First-principles data

Within r²SCAN, wurtzite MgSe in P6₃mc is found to have a r2SCAN-calculated ε_inf of 4.24. As measured, MgSe (rock-salt, Fm-3m) has an electronic permittivity of 5.95.
TlAl₇Si₁₆O₄₀(O₂)₄ in P1 was studied in r2SCAN+rVV10, where its ρ_calc equals 3.02 g/cm3, its energy relative to the most stable decomposition products equals 113 meV/atom and its E_coh equals 6.15 eV per atom.
Within r2SCAN+rVV10, Sc₂MoO₆ in P321 is found to have a modulus of rigidity (G) of 70 GPa and a modulus of elasticity in tension of 186 GPa.
Within the study of adsorption in HSE06 (starting from r2SCAN's structures), the (0001) face of Sc₄N₃ in R3̄m is found to have an adsorption energy E_ads of O at the HSE06 level of -3.762 eV.
B27 YCu was studied in r²SCAN, where its average volume per atom equals 21.5 Å³ per atom.
Within HSE, BiInO4 in Cmmm is found to have a calculated smallest direct gap of 0.78 eV and a calculated band gap with SOC of 0.83 eV.
Within r²SCAN, the (511) face of HfIr₂ in Cmmm is found to have a work function Φ of 4.46 eV.
Ga₂VO₄ in Imma was studied in r2SCAN+U+rVV10, where its incompressibility equals 204 GPa.
Bi24RuTe23Se24 in Cm was studied in r2SCAN+rVV10, where its average volume per atom equals 31.7 Å³ per atom.
The (100) face of Mn₄Co₅Ga in P4/mmm was studied in r²SCAN, where its surface formation energy equals 2.19 J m-2.
The (331) face of pyrochlore Ce₂Nd₂O₇ was studied in r²SCAN, where its surface formation energy equals 0.94 J m-2.
Within r²SCAN, an iron interstitial defect in Hf₇As₄ in C2/m is found to have a Fe–host binding energy for a single guest atom of -1.00 eV, a lattice volume expansion due to a single iron interstitial of 9.9 Å³ and a change in total cell magnetisation on addition of one iron atom of -3.3 Bohr magnetons.